compound  symmetry  case  theory  remark  formation enthalpy [eV]
trigonal Si$_5$Sn  P31m  neutral hydrogen interstitial, 36-atom host supercell, Si-rich regime  r²SCAN  doubtful: it includes the strain energy of another functional's geometry  1.2
face-centered tetragonal In  -  neutral nitrogen interstitial, 27-atom supercell, referenced to the pure elements  GGA-PBE  -  1.3
Sc4InN5  C2/m  neutral Li interstitial, 30-atom cell, from the pure elements  PBE+rVV10L  doubtful: it includes the strain energy of another functional's geometry  2.4
Ti2N2FBr  -  neutral N vacancy (site 2 of 2) in a sheet, 24-atom cell, from the pure elements  GGA-PBEsol  doubtful  2.5